First-principles data

- Co5Ni3Si4 in Pm: r²SCAN unit-cell edge length a 4.866 Å, unit-cell parameter b 3.668 Å, c lattice constant 6.995 Å
- Au3O4 in P2_1/c, monoclinic, point defect Pt_Au (site 2 of 2), 1 in 12: HSE06 (remark: doubtful: it includes the strain energy of another functional's geometry) substitutional energy -1.52 eV
- Sr2PdNiAs4 in Pm, Pt substituting for Pd, 1 in 4: r2SCAN+SOC (remark: doubtful: it includes the strain energy of another functional's geometry) substitutional energy -0.10 eV
- RbTe in P-62m, hexagonal, point defect P_Te (site 2 of 2), 1 in 18: r²SCAN (remark: doubtful: the cells may differ in a second way, such as a distortion that only some of them made, so their differences needn't come from the stated change) c lattice constant 6.505 Å, change in average atomic volume -1.817 %
- ordered BaS0.25Se0.75 in R-3m, rhombohedral, (11-20) slab, 9.2 Å film: HSE06 ionization energy 4.46 eV
- MoReS6Ti in Cm, monoclinic, 2D sheet, 2 layers: rVV10 cleaving energy 0.49 J m-2
- Al2C4W3Zr3 in P3m1, trigonal: HSE06 DOS within ~0.4 eV of E_F 0.330 states/eV per atom
- AuPd2Sc5 in I4/mcm, tetragonal, point defect Zr_Sc (12-fold site), 1 in 20: r²SCAN substitutional energy 0.48 eV
- IrRhSr6 in Amm2, orthorhombic, neutral point defect Vac_Sr (site 4 of 4), 24-atom cell: r2SCAN+D3(BJ) DOS within ~0.4 eV of E_F 0.558 states/eV per atom
- Ni4Sb2Y in P4_2/mnm, tetragonal: optPBE-vdW DOS within ~0.4 eV of E_F 0.785 states/eV per atom
- Hf5Te4 in I4/m, S substituting for Te, 1 in 12: HSE06 DOS within ~0.4 eV of E_F 0.458 states/eV per atom
- CuMg3Sc4 in P4/mmm, tetragonal, (110) slab, 11.5 Å film: PBEsol surface energy 1.22 J m-2
- NbNi2Si4Ti in P4mm, tetragonal, point defect As_Si (site 2 of 3), 1 in 16: PBEsol (remark: doubtful) M_tot per cell 0.828 μB
- N3O2Zr8 in C2/m, monoclinic, (110) slab, 11.0 Å film: MACE-MPA-0 (machine-learned potential) surface energy 1.59 J m-2
- ordered PbS0.2Te0.8 in C2/m, monoclinic, (100) slab, 12.9 Å film: HSE06 ionization energy 5.26 eV
- Cu3In in P63/mmc, (0001) surface, 10.7 Å film: MS-PBEl (remark: doubtful) work function Φ 4.54 eV
- Au4Mg3Y2 in P-3m1, trigonal, (10-10) slab, 8.2 Å film: HSE06 (remark: doubtful: it includes the strain energy of another functional's geometry) surface energy 1.03 J m-2
- Mn3N2 in P4/mmm, O substituting for N, 1 in 16: r²SCAN unit-cell edge length a 2.969 Å, c lattice constant 12.07 Å, mean dopant-site bond length (CN = 6) 2.128 Å, change in average atomic volume 0.625 %
- CN2Nb2W in P-6m2, hexagonal: PET-MAD-S 1.6 (machine-learned potential) (remark: without LO-TO splitting) highest-frequency Γ mode without LO–TO splitting 723 cm^-1
- Ba4NO5Sr2 in C2/c, monoclinic, far pair: PBEsol shortest N···N pair distance d_min 6.603 Å
- Hf2S10SnZr2 in C2/m, monoclinic: rVV10 mean atomic volume 23.2 Å³/atom
- MgSc2Ge2 in P4/mbm, neutral Ge vacancy, 30-atom cell: HSE06 DOS within ~0.4 eV of E_F 0.302 states/eV per atom
- BiO4Ta in Pnc2, orthorhombic, point defect Sb_Bi, 1 in 4: evGW@r2SCAN calculated largest energy gap near the Fermi level 4.497 eV, calculated HOMO-LUMO gap 4.497 eV; vs experimental value: undoped BiO4Ta (phase not stated): band gap = 2.7 eV
- Pd4Cu3As in I4/mmm, Ga substituting for As, 1 in 4: r²SCAN DOS within ~0.4 eV of E_F 0.361 states/eV per atom